First-principles data

Formula & Space group & System & Functional & Remark & Volume [Å³/atom] \\
\hline
LiFeF$_{4}$ & I4$_{1}$/amd, no. 141 & at p = 5 GPa & DFT-PBE & not the ground state & 10.8 \\